DFT results

formula & space group & case & method & remark & result \\
\hline
In$_{2}$S$_{3}$ (indium sulphide) & Cm & V$_{\mathrm{In}}$ (q = 0) defect, 35-atom supercell & r²SCAN & - & mean outward NN displacement Δr around the defect -0.441 Å; greatest distance moved by any host atom 1.958 Å \\
Ni$_{2}$AgSn$_{4}$ & R$\bar{3}$m & (0001) facet, film 8.8 angstroms in thickness & HSE12s & - & work function 4.3 eV \\
PbTi$_{3}$O$_{7}$ & P2$_{1}$/m & - & LDA & doubtful: it includes the strain energy of another functional's geometry & E$_{f}$ -3.0 eV per atom \\
Ti3Ga2N & P4132 & - & HSE & - & DOS near E$_{F}$ (about ±0.4 eV) 0.475 states/eV per atom \\